Relaxed structures from a DFT study of interstitial H near the interface of Al2O3 on In-terminated InP(001)

They can include metastable forms and reference structures, such as a clean host or a free molecule. Learned potentials proposed many of the starting structures, and made any amorphous part.

A periodic cell (Al116H5In112O196P96, charge +1), relaxed in HSE06:
525
Lattice="11.8136 11.8136 0 -11.8136 11.8136 0 0.3338 0.4991 31.6408" pbc="T T T"
In -5.43 5.546 0.022
O -4.284 10.565 0.03
O 7.373 10.684 0.113
In -5.394 17.418 0.074
In 2.674 3.245 0.216
In -0.225 6.198 0.178
In 5.759 12.047 0.25
In -2.854 14.785 0.173
In -2.829 3.072 0.297
In 0.249 11.636 0.263
In 2.758 14.627 0.298
In 0.003 17.598 0.327
In -5.857 11.838 0.377
In -3.101 9.009 0.647
In 8.778 9.324 0.724
In -8.93 9.153 0.916
In 2.95 9.094 0.985
P 4.427 16.317 1.452
P 4.484 4.659 1.574
P -4.438 13.496 1.691
P 7.383 13.492 1.677
P -4.387 19.219 1.707
P 1.453 1.656 1.797
P -1.502 4.645 1.768
P -4.599 7.316 1.766
P 1.407 7.38 1.828
P -1.425 10.508 1.848
P 10.556 10.687 1.773
P -1.581 16.319 1.794
P 1.373 19.209 1.788
P 1.373 13.278 1.894
P 4.554 10.62 2.036
P -7.32 10.62 2.05
In 5.885 14.956 3.131
In 3.044 17.764 3.13
In -0.014 3.147 3.222
In 3.069 6.031 3.232
In -2.939 12.007 3.209
In 8.914 12.042 3.184
In -5.945 15.001 3.154
In -3.007 6.03 3.277
In -5.899 8.913 3.316
In 6.007 8.945 3.275
In -0.014 8.98 3.298
In -0.048 14.866 3.268
In -2.977 17.857 3.305
In -0.047 20.863 3.271
In 2.937 11.981 3.43
In -8.918 12.106 3.368
P -1.483 1.693 4.731
P 1.533 4.583 4.692
P -1.501 7.504 4.74
P 4.459 7.549 4.743
P -10.333 10.489 4.746
P -4.39 10.472 4.685
P 7.478 10.502 4.68
P -7.33 13.526 4.739
P 4.48 13.509 4.734
P -4.46 16.382 4.738
P 1.515 16.361 4.653
P 7.326 16.373 4.728
P -1.466 19.339 4.733
P 4.371 19.291 4.719
P 1.463 10.443 4.803
P -1.521 13.449 4.773
In -0.007 0.191 6.187
In -2.969 3.13 6.21
In 2.982 3.148 6.223
In 0.045 6.058 6.178
In 5.927 6.077 6.223
In -2.931 9.027 6.206
In 2.988 9.014 6.244
In 8.899 9.043 6.21
In -5.873 11.968 6.165
In -0.011 11.969 6.222
In 5.962 11.973 6.159
In -2.972 14.938 6.234
In 2.978 14.941 6.208
In 0.062 17.864 6.163
In 5.902 17.873 6.209
In 2.952 20.829 6.209
P 1.497 1.652 7.667
P -1.457 4.605 7.662
P 4.451 4.616 7.702
P 1.495 7.54 7.689
P -4.43 7.56 7.666
P 7.412 7.572 7.676
P -7.363 10.505 7.654
P -1.475 10.499 7.699
P 4.473 10.524 7.669
P 10.363 10.52 7.685
P -4.428 13.441 7.693
P 7.4 13.448 7.688
P 1.491 13.462 7.668
P -1.446 16.421 7.657
P 4.433 16.417 7.696
P 1.487 19.357 7.681
In 0.021 3.134 9.146
In -2.92 6.1 9.132
In -8.835 11.992 9.138
In 2.984 11.999 9.143
In 0.024 14.946 9.149
In -2.905 17.916 9.138
In 2.98 6.089 9.17
In -5.89 9.044 9.151
In 0.021 9.033 9.155
In 5.937 9.05 9.158
In -2.931 11.989 9.172
In 8.892 11.994 9.166
In 5.932 14.948 9.153
In -5.881 14.95 9.162
In 2.976 17.902 9.163
In 0.02 20.854 9.152
P 1.481 4.633 10.629
P -1.447 7.559 10.637
P 4.472 7.557 10.636
P -4.411 10.512 10.636
P 1.485 10.535 10.618
P 7.415 10.52 10.639
P -7.367 13.48 10.623
P -1.441 13.47 10.636
P 4.448 13.487 10.626
P 10.375 13.471 10.639
P -4.387 16.448 10.614
P 7.417 16.446 10.614
P 1.479 16.45 10.629
P -1.44 19.379 10.641
P 4.465 19.366 10.635
P 1.487 22.345 10.621
In 2.97 3.165 12.077
In 0.029 6.104 12.141
In 5.976 6.108 12.126
In -2.925 9.036 12.101
In 2.953 9.032 12.054
In 8.892 9.039 12.107
In -5.853 12.038 12.092
In 0.029 12.003 12.139
In 5.963 12.042 12.091
In 11.844 12.001 12.14
In -2.896 14.991 12.084
In 2.969 14.983 12.079
In 8.914 14.992 12.081
In 0.033 17.921 12.145
In 5.97 17.92 12.127
In 2.953 20.841 12.059
P -7.367 10.512 13.472
P 4.443 10.519 13.469
P 1.488 1.739 13.578
P -1.435 4.615 13.62
P 4.469 4.617 13.563
P -4.338 7.552 13.632
P 1.499 7.609 13.612
P 7.475 7.554 13.635
P -1.484 10.518 13.598
P 10.332 10.519 13.602
P -4.371 13.543 13.554
P 7.439 13.549 13.556
P 1.483 13.558 13.579
P -1.434 16.431 13.621
P 4.463 16.434 13.569
P 1.502 19.422 13.62
In -8.79 12.034 14.908
In 3.02 12.039 14.909
In 2.997 6.091 15.024
In -5.835 9.144 14.957
In 5.972 9.148 14.953
In -2.912 12.076 15.049
In 8.899 12.079 15.045
In 2.995 17.904 15.037
In 0.022 3.17 15.149
In -0.054 9.018 15.102
In -5.878 14.966 15.056
In 5.93 14.97 15.059
In -0.052 20.833 15.107
In -2.872 6.053 15.158
In 0.02 14.989 15.154
In -2.87 17.868 15.159
P 4.588 7.57 16.427
P 1.388 10.733 16.374
P -7.175 13.263 16.445
P 4.599 19.378 16.432
P 1.395 22.544 16.376
P -4.547 10.747 16.462
P 7.256 10.755 16.455
P 4.623 13.276 16.451
P 1.559 4.674 16.573
P -1.425 13.448 16.629
P 10.391 13.445 16.624
P -4.403 16.38 16.626
P 7.406 16.384 16.628
P 1.546 16.496 16.586
P -1.332 7.436 16.723
P -1.335 19.256 16.725
In 2.944 9.1 17.436
In 2.957 20.913 17.433
In -3.01 9.101 17.541
In 8.797 9.11 17.528
In -8.765 14.734 17.646
In 3.032 14.744 17.661
In 6.31 6.436 17.95
In -5.503 6.433 17.968
In -2.992 14.784 18.139
In 8.825 14.789 18.125
In 0.312 0.453 18.163
In 0.309 12.27 18.167
In 0.462 6.152 18.423
O 1.473 7.938 18.369
In 6.034 12.161 18.45
In 0.451 17.981 18.441
O 1.488 19.752 18.366
In -5.767 12.152 18.457
O -4.529 8.102 18.613
O 7.274 8.11 18.596
O 1.496 2.04 18.775
O 1.492 13.85 18.802
O -4.05 13.208 19.148
O 7.752 13.222 19.13
O -7.393 15.126 19.151
O 4.399 15.141 19.17
H -2.207 4.029 19.25
O -9.118 10.127 19.294
O 2.675 10.128 19.294
O 8.619 10.224 19.347
H -2.216 15.842 19.262
O -3.19 10.214 19.363
O 3.368 5.991 19.666
Al 1.294 8.99 19.749
O 3.379 17.825 19.686
Al 1.315 20.811 19.743
O -6.176 10.257 19.816
O 5.624 10.26 19.81
O -7.495 12.492 19.756
O 4.307 12.502 19.754
O 0.683 4.614 19.901
Al -4.681 9.293 19.927
Al 7.125 9.298 19.911
O 0.676 16.423 19.906
Al 4.577 4.816 19.993
O -0.404 9.357 20.021
Al 4.574 16.641 20.014
O -5.76 17.631 19.954
O 6.055 17.637 19.977
O -0.385 21.171 19.998
O -0.31 11.802 20.081
O 11.512 11.801 20.078
Al 1.105 2.933 20.232
Al -1.733 10.656 20.336
Al 10.091 10.655 20.315
Al -7.842 10.842 20.316
Al 3.956 10.85 20.307
Al 1.096 14.748 20.255
O -0.109 6.964 20.647
O -0.113 18.769 20.623
Al -7.45 14.044 20.739
Al 4.346 14.059 20.744
Al 7.946 13.249 20.936
O -0.418 2.478 21.003
Al -3.864 13.236 20.96
O -0.43 14.297 21.033
Al 3.063 6.813 21.129
O 2.249 8.335 21.101
O -5.576 13.989 21.127
O 6.228 14.013 21.114
O 2.255 20.152 21.104
O 2.579 2.944 21.222
Al 3.072 18.635 21.155
O -2.309 12.268 21.341
O 9.503 12.271 21.318
O 2.563 14.775 21.257
Al 0.424 5.511 21.387
O -4.675 8.242 21.405
O 7.139 8.228 21.383
Al 0.424 17.327 21.39
Al -5.636 6.725 21.54
Al 6.178 6.708 21.518
Al -0.873 8.35 21.519
Al -0.856 20.161 21.497
O -2.272 9.564 21.641
O -7.069 15.828 21.579
O 4.73 15.845 21.604
O -2.263 21.346 21.59
O -3.297 14.884 21.695
O 8.518 14.887 21.679
Al -0.472 12.612 21.774
Al 11.352 12.619 21.78
O -8.648 10.665 21.98
O 3.138 10.682 21.969
Al -1.57 3.261 22.131
O 2.092 5.659 22.133
O 4.52 6.925 22.123
O 7.283 11.983 22.122
Al -5.137 15.489 22.11
Al 6.676 15.505 22.109
O 2.082 17.485 22.134
O -4.522 11.972 22.161
Al -1.578 15.095 22.157
O 4.525 18.765 22.161
O -7.557 12.998 22.344
O 4.249 13.005 22.329
O -0.904 4.893 22.397
O -0.896 16.726 22.415
O -10.604 12.723 22.548
O 1.189 12.75 22.548
O -4.892 17.258 22.536
O 6.913 17.267 22.549
Al 3.041 4.076 22.59
Al 2.134 9.282 22.611
Al 3.032 15.925 22.617
Al 2.14 21.093 22.618
O -1.99 7.397 22.655
Al -3.377 8.584 22.713
O 0.319 9.07 22.692
O -1.954 19.214 22.67
Al -3.359 20.381 22.663
O 0.329 20.888 22.667
Al -5.879 12.908 22.806
Al 5.932 12.926 22.769
Al -2.886 11.524 23.031
Al 8.918 11.545 22.993
Al -8.985 12.154 22.991
Al 2.812 12.179 22.972
O -0.993 11.486 23.211
O 10.807 11.473 23.187
O -0.868 2.304 23.45
O -0.888 14.175 23.502
Al -1.566 6.027 23.642
O -5.323 14.509 23.568
O 6.489 14.516 23.557
Al -1.54 17.853 23.681
O 1.578 3.729 23.762
O 4.127 4.78 23.84
O 2.87 8.135 23.772
O 8.494 9.993 23.828
O 1.577 15.583 23.815
O 2.843 19.945 23.801
Al 3.774 6.58 23.916
O -3.309 9.987 23.901
O 4.105 16.646 23.876
Al -0.062 22.058 23.95
Al 0.995 2.036 23.97
Al -0.063 10.248 23.978
Al 0.97 13.894 23.957
Al 3.79 18.44 23.97
O -4.22 19.518 24.046
O -4.259 7.714 24.067
Al -4.511 5.995 24.225
O 1.765 10.366 24.223
O -3.017 12.923 24.201
O 8.781 12.936 24.163
Al -4.507 17.799 24.212
O 1.763 22.184 24.215
O -2.877 5.183 24.443
O 6.092 12.279 24.521
O -9.066 13.093 24.526
O 2.735 13.123 24.503
O -2.86 16.997 24.464
O -0.107 6.386 24.586
O -5.701 12.277 24.575
O -0.116 18.19 24.687
Al -4.521 13.578 24.803
Al 7.277 13.572 24.788
Al 1.156 5.114 24.851
O 5.235 6.823 24.885
Al 1.165 16.936 24.952
O 5.206 18.667 24.994
Al -1.57 13.489 25.145
Al 10.251 13.465 25.102
Al 2.377 9.006 25.23
Al -3.672 8.965 25.345
Al 8.173 8.979 25.259
Al 2.373 20.847 25.254
O 0.211 1.412 25.434
O 2.599 5.959 25.363
O -0.83 9.59 25.421
O 0.211 13.272 25.435
Al -6.806 16.545 25.381
O -5.038 16.637 25.433
Al 4.983 16.605 25.427
O 6.762 16.642 25.436
O -0.83 21.403 25.383
O 2.603 17.779 25.487
O 6.303 9.597 25.612
O -5.484 9.608 25.685
O -2.381 7.584 25.787
O -2.375 19.407 25.826
O -1.647 3.334 25.946
Al -3.336 4.118 25.905
Al -0.448 7.798 25.878
Al -3.323 15.963 25.948
Al 5.361 8.17 26.018
Al -5.809 11.308 26.043
Al 5.959 11.295 25.96
Al 3.627 13.372 26.003
Al -0.451 19.64 25.967
Al -8.201 13.341 26.053
O -7.286 14.932 26.115
O 4.543 14.945 26.127
O -1.634 15.156 26.062
Al -6.45 8.205 26.158
O 3.72 8.819 26.335
O -4.031 14.331 26.264
O 7.756 14.308 26.268
O 1.003 4.346 26.45
O 1.247 8.357 26.376
O -8.109 8.885 26.364
O 1.25 20.158 26.392
O 9.689 12.278 26.485
O -2.092 12.302 26.555
O 1.001 16.163 26.55
O -7.293 11.954 26.728
O 4.485 11.95 26.667
O 8.562 9.76 26.853
Al -1.529 10.525 26.91
Al 10.308 10.545 26.856
O -3.19 9.709 26.956
Al 0.717 12.84 27.018
Al 0.671 1.018 27.072
Al 2.608 5.156 27.104
O 4.495 5.462 27.052
O 4.503 17.268 27.127
Al -0.446 3.649 27.227
Al -2.423 6.601 27.246
O -0.665 6.558 27.191
Al 2.58 17.018 27.236
O -5.199 7.544 27.341
O 6.546 7.54 27.268
O 0.252 11.219 27.264
O 6.82 12.071 27.32
O -9.497 13.371 27.298
O 2.343 13.389 27.269
Al -0.422 15.438 27.326
O -0.687 18.424 27.347
Al -2.435 18.464 27.307
O -4.944 12.107 27.409
O 0.201 23.034 27.359
O -3.107 5 27.46
O -3.157 16.893 27.496
Al 8.353 12.984 27.564
Al -3.431 13.082 27.626
Al 2.641 8.185 27.757
Al 2.582 20.034 27.781
Al -7.036 15.576 27.864
Al 4.806 15.571 27.877
O -0.377 2.079 28.048
Al 7.72 8.737 28.049
O 2.017 6.511 28.099
O -0.264 13.834 28.144
O -1.002 21.165 28.183
Al 5.539 6.388 28.32
Al -3.969 8.776 28.333
Al 5.607 18.19 28.323
O 1.907 18.359 28.269
O 3.043 3.905 28.354
O -0.915 9.39 28.394
Al 5.315 12.334 28.438
O 3.075 15.711 28.407
Al 0.363 6.176 28.536
O 4.272 7.783 28.534
Al -6.496 12.357 28.499
O 4.244 19.558 28.479
O -6.982 14.03 28.607
O 4.852 14.016 28.631
O 6.241 16.445 28.616
O -5.639 16.488 28.615
O -2.85 7.392 28.71
O 8.736 14.396 28.747
Al 0.251 17.991 28.74
O -2.924 19.39 28.694
O -0.149 4.504 28.803
O 2.04 9.593 28.849
Al 0.436 10.392 28.779
O -3.197 14.492 28.764
O 1.976 21.437 28.834
Al 3.05 13.82 28.872
Al -8.808 13.864 28.917
Al 7.957 15.987 28.918
Al -3.936 16.05 28.935
O -0.126 16.264 28.918
O -5.356 9.72 29.007
O 8.998 11.983 29.03
Al 0.246 22.21 28.969
O 6.665 9.623 29.126
O -2.736 12.072 29.089
O 3.637 12.015 29.229
O -8.164 12.066 29.287
Al -1.271 13.001 29.433
Al 10.333 13.202 29.362
Al -6.561 8.613 29.644
Al -1.569 20.286 29.623
Al -1.627 8.33 29.698
Al 5.327 8.599 29.707
O -0.137 7.174 29.81
O -3.074 9.485 29.851
Al -8.809 10.61 29.9
Al -4.039 11.015 29.875
O -0.064 11.714 29.92
O 11.586 11.947 29.855
O 6.326 12.091 29.882
O -5.776 7.049 30.01
O 6.044 7.012 30.019
Al 3.051 10.584 29.959
Al 7.795 10.966 29.974
O -5.463 12.176 29.968
O 1.699 2.252 30.135
O -0.521 18.769 30.121
Al 0.468 3.525 30.163
O 1.934 14.089 30.23
Al 0.556 15.212 30.203
O 9 9.516 30.325
O -0.208 21.248 30.539
O -3.714 4.724 30.639
O -1.021 2.592 30.729
O -7.646 9.487 30.663
O 4.258 9.511 30.7
O -3.723 16.577 30.656
O -0.921 14.239 30.757
H -7.576 14.839 30.852
H 0.543 20.795 30.916
O 1.217 4.752 31.211
O 1.32 16.4 31.28
O 2.109 10.834 31.415
O -9.718 10.942 31.364
O -1.402 8.244 31.483
In -11.105 12.475 31.625
H 4.59 13.931 31.579
